According to ωB97X-D3(BJ), gaseous BMe3(SMe2)⁺ (doublet, cation of: (dimethyl sulfide)trimethylboron) has a highest spin population of a single coordinated methyl group from Hirshfeld analysis of 0.67 and a Hirshfeld spin population on the dimethyl sulfide ligand of 0.04.